According to rVV10, SnWS3Se (P3m1) has an elastic constant C33 of 44.74 GPa, an elastic constant C44 of 10.83 GPa and a Poisson's ratio (Hill average) of 0.263.

At the rev-vdW-DF2 level, ordered Ba0.5Sr0.5Cl2 (R-3m) shows an elastic constant C33 of 47.89 GPa, an elastic constant C44 of 17.21 GPa, a Poisson's ratio (Hill average) of 0.333, a longitudinal speed of sound in a polycrystal of 3.957 km/s, a transverse speed of sound in a polycrystal of 1.978 km/s and an elastic Debye temperature of 210.3 K.

At the PBEsol level, Ti2TaB6 (P6/mmm) shows an elastic constant C33 of 479.6 GPa, an elastic constant C44 of 272.0 GPa, a Poisson's ratio (Hill average) of 0.155, a longitudinal speed of sound in a polycrystal of 9.234 km/s, a transverse speed of sound in a polycrystal of 5.901 km/s and an elastic Debye temperature of 942.5 K.

According to rev-vdW-DF2, SrTl2O2 (R-3m) has an elastic constant C33 of 38.85 GPa and an elastic constant C44 of 15.92 GPa.

At the HSE06 level, TaIrNi (P63/mmc) shows an elastic constant C33 of 585.4 GPa, an elastic constant C44 of 94.06 GPa, a Poisson's ratio (Hill average) of 0.327, a longitudinal speed of sound in a polycrystal of 5.115 km/s, a transverse speed of sound in a polycrystal of 2.591 km/s and an elastic Debye temperature of 360.1 K.

At the PBEsol level, HgCd2S3 (I-4m2) shows an elastic constant C33 of 72.66 GPa, an elastic constant C44 of 25.44 GPa, a Poisson's ratio (Hill average) of 0.373, a longitudinal speed of sound in a polycrystal of 3.811 km/s, a transverse speed of sound in a polycrystal of 1.714 km/s and an elastic Debye temperature of 196.7 K.

According to PBEsol, CaGeIn4Se8 (R3m) has an elastic constant C33 of 51.80 GPa, an elastic constant C44 of 6.89 GPa, a Poisson's ratio (Hill average) of 0.431, a longitudinal speed of sound in a polycrystal of 3.385 km/s, a transverse speed of sound in a polycrystal of 1.181 km/s and an elastic Debye temperature of 132.8 K.

According to LDA, ordered Sn0.1Ge0.3Si0.6 (I-4m2) has an elastic constant C33 of 141.8 GPa, an elastic constant C44 of 69.10 GPa, a Poisson's ratio (Hill average) of 0.217, a Vickers hardness (empirical estimate) of 8.756 GPa, a longitudinal speed of sound in a polycrystal of 6.395 km/s and a transverse speed of sound in a polycrystal of 3.842 km/s.

At the HSE06 level, HfCuP (P-6m2) shows an elastic constant C33 of 234.5 GPa, an elastic constant C44 of 112.1 GPa, a Poisson's ratio (Hill average) of 0.282, a longitudinal speed of sound in a polycrystal of 5.281 km/s, a transverse speed of sound in a polycrystal of 2.908 km/s and an elastic Debye temperature of 392.9 K.

According to rVV10, Ti3S2Se2Te2 (P3m1) has an elastic constant C33 of 43.59 GPa, an elastic constant C44 of 11.20 GPa and a Poisson's ratio (Hill average) of 0.260.

At the PBEsol level, Sc4NiIr3 (I4/mmm) shows an elastic constant C33 of 211.7 GPa, an elastic constant C44 of 79.56 GPa, a Poisson's ratio (Hill average) of 0.329, a longitudinal speed of sound in a polycrystal of 4.868 km/s, a transverse speed of sound in a polycrystal of 2.457 km/s and an elastic Debye temperature of 325.4 K.

According to r2SCAN, ordered InP0.4As0.4Sb0.2 (I-4m2) has an elastic constant C33 of 82.77 GPa, an elastic constant C44 of 37.45 GPa, a Poisson's ratio (Hill average) of 0.285, a Vickers hardness (empirical estimate) of 4.392 GPa, a longitudinal speed of sound in a polycrystal of 4.288 km/s and a transverse speed of sound in a polycrystal of 2.349 km/s.

At the PBEsol level, Ir5Rh3 (P4/mmm) shows an elastic constant C33 of 572.2 GPa, an elastic constant C44 of 254.1 GPa, a Poisson's ratio (Hill average) of 0.244, a longitudinal speed of sound in a polycrystal of 5.806 km/s, a transverse speed of sound in a polycrystal of 3.379 km/s and an elastic Debye temperature of 464.8 K.

According to HSE06, Ti2IrAl3 (R-3m) has an elastic constant C33 of 350.0 GPa, an elastic constant C44 of 120.0 GPa, a Poisson's ratio (Hill average) of 0.226, a longitudinal speed of sound in a polycrystal of 6.784 km/s, a transverse speed of sound in a polycrystal of 4.034 km/s and an elastic Debye temperature of 536.1 K.

At the PBEsol level, Cs4Sn3PbSb4 (P3m1) shows an elastic constant C33 of 28.75 GPa, an elastic constant C44 of 15.42 GPa, a highest zone-centre vibration of the computed cell of 157.9 cm⁻¹, an energy of mixing from CsSnSb and CsPbSb in the P3m1 structure of 0.550 meV/atom, a Poisson's ratio (Hill average) of 0.276 and a longitudinal speed of sound in a polycrystal of 2.639 km/s.

At the PBEsol level, Y3PtZn2 (P4/mmm) shows an elastic constant C33 of 111.3 GPa, an elastic constant C44 of 45.70 GPa, a Drude plasma energy (mean over directions) of 3.710 eV, a Drude plasma energy (in the basal plane) of 4.064 eV, a Drude plasma energy (along c) of 2.872 eV and a resistivity times mean free path, ρλ (mean over directions) of 15.66 10⁻¹⁶ Ω m².